Ca3Au3SbPAs [P-6] was studied in MACE-MPA-0 (machine-learned potential), where its elastic stiffness coefficient c44 equals 26.91 GPa.